Task: estimate the optB88-vdW result for tetragonal PtPd$_{2}$Tl [P4/mmm, no. 123].
Answer: mean density of states in a window of roughly ±0.2 eV centred on E$_{F}$ 0.865 states/eV per atom, mean Fermi velocity ⟨v$_{F}$⟩ 3.317 10⁵ m/s, Voigt–Reuss–Hill shear modulus 33.30 GPa, E$_{Hill}$ 92.71 GPa, C11 169.1 GPa and C12 127.0 GPa

Q: What does r2SCAN+D4 give for rocksalt gallium telluride [Fm$\bar{3}$m, no. 225]?
A: The mean density of states in a window of roughly ±0.2 eV centred on E$_{F}$ is 0.375 states/eV per atom and the mean Fermi velocity ⟨v$_{F}$⟩ is 11.93 10⁵ m/s.

Task: estimate the rSCAN result for Hf5Zn3 [P4/mmm].
Answer: mean density of states in a window of roughly ±0.2 eV centred on E$_{F}$ 0.584 states/eV per atom

Task: estimate the HSE result for Y2AgCd [P4/mmm].
Answer: mean density of states in a window of roughly ±0.2 eV centred on E$_{F}$ 0.565 states/eV per atom and mean Fermi velocity ⟨v$_{F}$⟩ 5.391 10⁵ m/s